Computed values

Formula  Case  Method  Remark  Result
initially bare Ru(0001), after adsorbing 15.9 Br per nm²  reaction Br(g) → Br(surface), 0.76 nm² cell  rev-vdW-DF2//r²SCAN+rVV10  r2SCAN+rVV10 missed its lab check; a rebuilt layer, which a real surface needn't reach  average reaction energy from zero to this coverage -2.33 eV
elementary step CH3C(CH2)CH2* + * → CH3C(CH)CH2* + H* on RuAl(100) with Al termination  -  harmonic transition-state theory on rev-vdW-DF2  this method missed its lab check on barriers  log10 of the forward rate coefficient in s⁻¹ at 200 °C -0.9; log10 of the forward rate coefficient in s⁻¹ at 300 °C 1.6; log10 of the forward rate coefficient in s⁻¹ at 400 °C 3.3; log10 k_b (s⁻¹ per site, unit coverages) at 300 °C 6.9